First-principles data

We ran optB88-vdW//rev-vdW-DF2 on Cu(P(CH3)3)Cp adsorbed on Al-terminated θ-CuAl2(001) precovered with 6.6 CH3 per nm² (1.83 nm² cell) (remark: the same calculation in rev-vdW-DF2 missed its lab check on clean surfaces) and found that its formation energy (against Cu(P(CH3)3)Cp(g)) is -0.88 eV.
When Ni diffusion along the Σ11 (113)[1-10] symmetric tilt grain boundary in fcc Rh is calculated with RPBE (remark: the same calculation in r2SCAN missed its lab check), the activation energy including any defect formation (along [1-10]) is 2.29 eV, the activation energy including any defect formation (along [33-2]) is 2.87 eV, the activation energy in the easiest direction minus the bulk's is -0.90 eV and the activation energy in the easiest direction minus the bulk's, plus the segregation energy is -0.98 eV.
We ran HSE06 + a hydrogenic model with r2SCAN's band mass on substitutional bromine on the selenium site (Br(Se)) in paraguanajuatite (Bi2Se3) (on the 6c site with 3 Bi neighbours at a mean 2.85 Å) (remark: spin-orbit coupling matters here, and is left out; this method missed its lab check) and found that its transition level above valence band (+1/0) is 0.84 eV and its transition level below conduction band (+1/0) is 0.00 eV.
We ran CCSD(T) with measured sublimation enthalpies and rev-vdW-DF2's formation energy of the solid on the reaction 7 Al(CH3CH(CH2)CH3)3(g) + 2 Ni(acac)2(g) → Ni2Al3(s) + 4 Al(CH3CH(CH2)CH3)2(acac)(g) + 13 CH3C(CH2)CH3(g) + 13/2 H2(g) (acac: acetylacetonate) and found that its reaction enthalpy at 298 K is -3.90 eV.
We ran HSE06 hybrid DFT on B migration by the interstitial mechanism in zinc-blende ZnS (F-43m) (path: the lowest for long-range travel, charge -1) (remark: not checked against measurements) and found that its migration barrier is 0.69 eV.
When a Ga atom (bonded to 4 O at 1.84 to 1.86 Å) (the lower in coupling of 2 such) in amorphous Ga-Zn oxide (Ga:Zn = 2:1) (defect-free, quenched sample 3) is calculated with LAK on r2SCAN geometries (remark: such values missed their lab check; a learned potential made the glass), the quadrupole coupling C_Q of ⁷¹Ga is 5.5 MHz.
When the elementary step C2H2* → CHC* + H* over Al/Ir-terminated IrAl(110) with 15.6 Al adatoms per nm² (1.02 nm² cell) is calculated with rev-vdW-DF2 (remark: not checked against measurements), the reaction energy (each species adsorbed separately) is 0.88 eV.
When InAlP2 (space group P-4m2) in which Ge replaces 6.25% of the In atoms (6.8×10²⁰ cm⁻³) (ordered alloy, periodic array of neutral dopants, at the undoped r2SCAN lattice, site symmetry -42m) is calculated with r2SCAN meta-GGA (remark: not checked against measurements), the mean nearest-neighbor distance of Ge is 2.459 Å, the displacement of Ge from the lattice site is 0.00 Å, the magnetic moment per dopant is 0.93 μB and the mean nearest-neighbor distance of the replaced atom in the undoped host is 2.538 Å.